First-principles data

monoclinic As1 Cu1 O4 Tl2 in P2_1/c
functional: r2SCAN+U
density: 6.85 g/cm³
energy above competing phases: 45 meV/atom

tetragonal Ag2 Ba3 Si2 Te8 in I-42d
functional: r2SCAN+rVV10
density: 5.51 g/cm³
energy above competing phases: 24 meV/atom
cohesive energy: 3.77 eV/atom

cubic Bi1 I1 Sr2 in Fd-3m
functional: r2SCAN+rVV10
density: 5.25 g/cm³
energy above competing phases: 16 meV/atom
cohesive energy: 3.44 eV/atom

Ba4Mn2O7 in Cmce
functional: r2SCAN meta-GGA
density: 6.08 g/cm³
energy above competing phases: -33 meV/atom
cohesive energy: 5.33 eV/atom

monoclinic Mg3 N7 Zr4 in C2/m
functional: r2SCAN+rVV10
density: 5.57 g/cm³
energy above competing phases: 10 meV/atom
cohesive energy: 6.22 eV/atom
states at Fermi level: 0.15 per eV per atom

cubic Ag1 In1 Ti1 in F-43m
functional: r2SCAN meta-GGA
density: 7.20 g/cm³
cohesive energy: 3.25 eV/atom

olivine-type Ca2GeS4
functional: r2SCAN+rVV10
density: 2.67 g/cm³
energy above competing phases: -21 meV/atom
cohesive energy: 4.57 eV/atom
experiment: density 2.66 g/cm³ (orthorhombic, calculated from X-ray cell)

monoclinic La1 N2 O4 Ti2 Y1 in Pc
functional: r2SCAN meta-GGA
density: 5.78 g/cm³
cohesive energy: 6.82 eV/atom

KCaWReO8 in P2/c
functional: r2SCAN meta-GGA
density: 5.52 g/cm³
energy above competing phases: 22 meV/atom
cohesive energy: 5.87 eV/atom

orthorhombic Au1 Bi1 O3 in Pbcm
functional: r2SCAN meta-GGA
density: 10.16 g/cm³
energy above competing phases: 5 meV/atom
cohesive energy: 3.60 eV/atom

rutile NiF2 in P42/mnm
functional: r2SCAN+U
density: 4.81 g/cm³
energy above competing phases: -665 meV/atom
experiment: density 4.7 g/cm³ (tetragonal)

orthorhombic Al1 F1 Te1 in Pbca
functional: r2SCAN+rVV10
density: 4.02 g/cm³
energy above competing phases: 217 meV/atom
cohesive energy: 4.19 eV/atom